Crystal	System	Theory	d(Ge–Ge) at the TS (bond formed) [angstrom]	TS distance between the Ge and H atoms that become bonded [angstrom]	d(Ge–H) at the TS (bond cleaved) [angstrom]	Lower bound on the magnitude of the imaginary frequency at the transition state [cm^-1]
H-covered Si(001)-2×1	reaction GeH2(g) + H* → GeH3* (insertion in a surface bond) at a surface Ge atom next to Si, 2.36 nm² cell	r2SCAN+rVV10	2.77	1.57	2.14	479